Simulation summary

According to HSE06, RbMnBiCl<sub>6</sub> in P312 (in the unit cell of CsMnBiCl<sub>6</sub>) has a theoretical energy gap of 4.61 eV.
According to PBEsol, LaTeO in Cmce ((001) biaxial strain, ε = +0.5%) has a theoretical energy gap of 0.00 eV.
According to CAM-B3LYP, monoclinic Rb3KZn2Pb2 in Pm (-2.25% biaxial strain in the (001) plane) has a theoretical energy gap of 2.56 eV.
According to vdW-DF2, InGa2TeSe2 in P3m1 (at 2 GPa) (remark: doubtful: the gap is so narrow that the bands may be crossed or inverted) has a theoretical energy gap of 0.12 eV.
At the vdW-DF3-opt2 level, Ti<sub>6</sub>RhCu in I4/mmm shows a theoretical energy gap of 0.00 eV.
According to r2SCAN+rVV10, Zr3TiHf2Ge4 in Amm2 has a theoretical energy gap of 0.00 eV.
At the LDA level, MnIn<sub>12</sub> in Im-3 (external pressure of 2 GPa) shows a theoretical energy gap of 0.00 eV.
At the vdW-DF2 level, Ni4Au2CuAgPb8 in C2/m (at 2 GPa) shows a theoretical energy gap of 0.00 eV.
According to TASK, Nb<sub>5</sub>Ag in Cmmm ([001] axis strained by +1.6%, remaining dimensions unchanged) has a theoretical energy gap of 0.00 eV.
At the vdW-DF-cx level, La2Pd2Au3 in C2/m (+0.75% biaxial strain in the (010) plane) shows a theoretical energy gap of 0.00 eV.
At the HSE06 level, Nb<sub>2</sub>MnTe<sub>4</sub> in C2/m (magnetic ordering: UUD) shows a theoretical energy gap of 0.00 eV.
At the rev-vdW-DF2 level, MgPt<sub>4</sub>PdSb in P4/mmm ((001) biaxial strain, ε = -0.75%) shows a theoretical energy gap of 0.00 eV.